Computed values

Formula & Space group & System & Theory & Remark & Electron affinity [eV] & experiment \\
\hline
silver sulphide (Ag2S) & P2_12_12_1 & (001) facet, 10.6-Å-thick slab & HISS & - & 5.2 & Ag2S (P21/c): electron affinity 3.66 eV \\
Al2NP(11-20) surface & R3m & 3.5-Å-thick slab & DFT-PBEsol & - & 3.3 & - \\
Pb3Sn2Se5(11-20) surface & R-3m & 4.3-Å-thick slab & DFT-r2SCAN & - & 3.3 & - \\
CsYSnCl6(11-20) surface & P312 & 10.8-Å-thick slab & DFT-r2SCAN & - & 2.5 & - \\
LaYS3 & P21/m & (100) surface, 15.6 Å film & DFT-PBEsol & - & 4.5 & - \\
monoclinic germania(001) surface & - & 4.4-Å-thick slab & DFT-r2SCAN & - & 5.1 & - \\
AgGaS2 & Pna21 & (010) surface, 11.9 Å film & DFT-r2SCAN & - & 4.1 & - \\
Hf3S3Se2Te & R3 & nanosheet, layer count 1 & r2SCAN+D3(BJ) & - & 4.8 & - \\
lead hafnate (PbHfO3) & C2/m & (110) facet, 11.2-Å-thick slab & DFT-PBEsol & - & 2.5 & - \\
CaHfN2(11-20) surface & R-3m & 11.4-Å-thick slab & r2SCAN+D3(BJ) & - & 2.2 & - \\
RhClI2 & - & Te replacing I in a sheet, 1 out of 16 & N12 & doubtful & 5.0 & - \\
Cd2HgTe3 & - & (010)-oriented film, t_film ≈ 14 Å, surface ∥ parent {110}_cubic & DFT (LDA) & - & 4.5 & - \\
EuFCl(100) surface & P4/nmm & 6.0-Å-thick slab & DFT-HSE06 & - & 1.4 & - \\
Mg2C3 & Pnnm & (100) surface, 13.2 Å film & DFT (LDA) & - & 3.6 & - \\
potassium hexafluorobromate (KBrF6) & R-3m & (11-20) facet, 11.5-Å-thick slab & DFT-PBEsol & - & 4.7 & - \\
LaAgOSe(101) surface & P4/nmm & 11.2-Å-thick slab & DFT-r2SCAN & - & 1.7 & - \\
MgZn3O4(100) surface & I4/mmm & 10.6-Å-thick slab & DFT-r2SCAN & - & 3.2 & - \\
SrGaTaO5 & C2/c & (110) surface, 10.4 Å film & DFT-HSE06 & - & 1.6 & - \\
strontium dithionate (SrS2O6) & - & Cl replacing S in a sheet, dopant: Cl, 7.14% & DFT-r2SCAN & - & 4.7 & - \\
ZrSn2Se6 & P-31m & nanosheet, layer count 1 & SOGGA & - & 5.7 & - \\
LiMgCl2Br & P21/m & (010) surface, 5.6 Å film & WC & - & 2.1 & - \\
Na3Tl2Br5(100) surface & C2/m & 12.6-Å-thick slab & DFT-r2SCAN & - & 2.7 & - \\
MgSn4ZnO6 & - & neutral Sn vacancy defect (site 1 of 4) in a sheet, 36-atom simulation cell & DFT-r2SCAN & doubtful & 4.4 & - \\
Y2Ge3N4O3 & - & (100)-oriented film, thickness t ≈ 8 Å (ordered-cell indices), As substitution at the outermost N sites & HSE03 & - & 4.9 & - \\
sodium peroxide (NaO) & Cmce & (110) facet, 6.4-Å-thick slab & DFT-HSE06 & - & 1.0 & - \\
In2F3(010) surface & C2/m & 8.6-Å-thick slab & DFT-PBEsol & - & 3.8 & - \\
ZnBi2O4 & C2/m & (010) surface, 8.5 Å film & DFT-r2SCAN & - & 2.9 & - \\
Pb2SnSTe2(11-20) surface & P3m1 & 8.8-Å-thick slab & MS1 & - & 3.5 & - \\
CaMg2AsSb(11-20) surface & P3m1 & 13.5-Å-thick slab & DFT-PBEsol & - & 3.3 & - \\
MgCd4Se5(100) surface & I-4 & 9.6-Å-thick slab & BEEF-vdW & - & 4.9 & - \\
Ho2CF2 & - & (11-20)-oriented film, ~7 Å thick, outermost Ho replaced by Y & DFT-HSE06 & - & 1.5 & - \\
AgZnPS4(100) surface & I-4 & 14.2-Å-thick slab & DFT-r2SCAN & - & 3.5 & - \\